With r2SCAN+rVV10, we obtain for a surface Si atom (bonded to 3 N, and to N of the adsorbate; 0.3 Å below the adsorbate-free surface's top heavy atom) beside intact adsorbed N2H4 on pristine (0001) facet of β-phase Si3N4 (coverage 0.67 per nm²) (remark: the surface is metastable, as it has a lower form) a shortest bond length Si-N of 1.62 Å, a longest bond length Si-N of 1.80 Å and a bond length Si-N (to the adsorbate) of 1.84 Å. With r2SCAN+rVV10, we obtain for a Si atom (bonded to 2 N and 2 C) of intact adsorbed SiMe2(NMe2)2 on bare Cu2O(111) (coverage 0.81 per nm²) (remark: another termination may be more stable; the surface is metastable, as it has a lower form) a shortest bond length Si-N of 1.73 Å, a longest bond length Si-N of 1.83 Å, a shortest bond length Si-C of 1.85 Å, a longest bond length Si-C of 1.87 Å and a height above the adsorbate-free surface's top heavy atom of 2.8 Å.